At the SevenNet-0 (machine-learned potential) level, monoclinic CoFe2Pt3 (#10) shows an isotropic shear modulus μ (Hill approximation) of 47.08 GPa, a Hill Young's modulus EH of 129.8 GPa, a ν_VRH of 0.379, a speed of sound (longitudinal, polycrystalline) of 3.995 km s⁻¹, a speed of sound (shear waves, polycrystal) of 1.762 km s⁻¹ and a Debye temperature derived from elastic moduli of 246.9 K.

At the PET-OMAD-S+D3(BJ) (machine-learned potential) level, Si2Ge3C3 (Cm) shows an isotropic shear modulus μ (Hill approximation) of 110.8 GPa, a Hill Young's modulus EH of 267.6 GPa, an E_mix (ref. Si5C3 and Ge5C3, both I-42m) of 56.66 meV per atom, a ν_VRH of 0.208, a theoretical Vickers hardness (Hv, empirical model) of 16.73 GPa and a speed of sound (longitudinal, polycrystalline) of 7.875 km s⁻¹.

At the PET-OMat-S (machine-learned potential) level, monoclinic CGeSi4Sn2 (#6) shows an isotropic shear modulus μ (Hill approximation) of 34.76 GPa, a Hill Young's modulus EH of 90.20 GPa, a highest zone-center phonon frequency of the computed cell of 570.6 cm^-1, a ν_VRH of 0.297, a theoretical Vickers hardness (Hv, empirical model) of 5.249 GPa and a speed of sound (longitudinal, polycrystalline) of 5.346 km s⁻¹.

According to MACE-MPA-0 (machine-learned potential), orthorhombic Co5Mo2Rh (#38) has an isotropic shear modulus μ (Hill approximation) of 124.6 GPa, a Hill Young's modulus EH of 318.4 GPa, a highest zone-center phonon frequency of the computed cell of 247.8 cm^-1, an E_mix (ref. MoCo3 and MoRh3, both P63/mmc) of 23.85 meV per atom, a ν_VRH of 0.277 and a speed of sound (longitudinal, polycrystalline) of 6.330 km s⁻¹.

According to SevenNet-l3i5 (machine-learned potential), tetragonal Al8NiPt3Ru4 (#139) has an isotropic shear modulus μ (Hill approximation) of 41.37 GPa, a Hill Young's modulus EH of 115.4 GPa, a highest zone-center phonon frequency of the computed cell of 442.6 cm^-1, an E_mix (ref. RuPtAl2 and RuNiAl2, both P4/mmm) of 1.841 meV per atom, a ν_VRH of 0.395 and a speed of sound (longitudinal, polycrystalline) of 4.976 km s⁻¹.

According to PET-MAD-S 1.6+D3(BJ) (machine-learned potential), Sn5S8Se2 (C2/m) has an isotropic shear modulus μ (Hill approximation) of 20.90 GPa, a Hill Young's modulus EH of 52.90 GPa and a ν_VRH of 0.265.

According to PET-OMat-S (machine-learned potential), AgZnCdAlS4 (I-4) has an isotropic shear modulus μ (Hill approximation) of 23.41 GPa, a Hill Young's modulus EH of 62.44 GPa, a highest zone-center phonon frequency of the computed cell of 412.2 cm^-1, an E_mix (ref. AgZn2AlS4 and AgCd2AlS4, both I-42m) of -1.663 meV per atom, a ν_VRH of 0.333 and a speed of sound (longitudinal, polycrystalline) of 4.776 km s⁻¹.

At the MACE-MPA-0 (machine-learned potential) level, orthorhombic AlCuIn (#46) shows an isotropic shear modulus μ (Hill approximation) of 24.13 GPa, a Hill Young's modulus EH of 65.26 GPa, a highest zone-center phonon frequency of the computed cell of 224.2 cm^-1, an E_mix (ref. Al2Cu and In2Cu, both I4/mcm) of 66.94 meV per atom, a ν_VRH of 0.352 and a speed of sound (longitudinal, polycrystalline) of 4.037 km s⁻¹.

At the MACE-MPA-0 (machine-learned potential) level, Ti6NO2 (P-31m) shows an isotropic shear modulus μ (Hill approximation) of 99.11 GPa, a Hill Young's modulus EH of 252.8 GPa, a single-crystal elastic constant C11 of 303.2 GPa, a single-crystal elastic constant C12 of 109.9 GPa, a single-crystal elastic constant C13 of 127.9 GPa and a single-crystal elastic constant C33 of 358.9 GPa.

According to PET-OMAD-S (machine-learned potential), tetragonal Ga2InTe4 (#121) (remark: doubtful: it relaxed to a cell whose proportions differ from the given one's by over 8%) has an isotropic shear modulus μ (Hill approximation) of 7.73 GPa, a Hill Young's modulus EH of 20.97 GPa, a single-crystal elastic constant C11 of 31.80 GPa, a single-crystal elastic constant C12 of 25.57 GPa, a single-crystal elastic constant C13 of 19.12 GPa and a single-crystal elastic constant C33 of 30.17 GPa.

At the MACE-MPA-0 (machine-learned potential) level, triclinic Si8Ta6Ti3Zr (#1) shows an isotropic shear modulus μ (Hill approximation) of 97.20 GPa, a Hill Young's modulus EH of 249.2 GPa, a highest zone-center phonon frequency of the computed cell of 471.6 cm^-1, an E_mix (ref. Ti2Ta3Si4 and Zr2Ta3Si4, both P21/c) of 3.433 meV per atom, a ν_VRH of 0.282 and a speed of sound (longitudinal, polycrystalline) of 6.011 km s⁻¹.

According to PBEsol, rock-salt strontium sulfide has an isotropic shear modulus μ (Hill approximation) of 34.62 GPa, a Hill Young's modulus EH of 85.38 GPa, a single-crystal elastic constant C11 of 122.8 GPa, a single-crystal elastic constant C12 of 18.56 GPa, a single-crystal elastic constant C44 of 26.18 GPa and a highest zone-center phonon frequency of the computed cell of 217.4 cm^-1.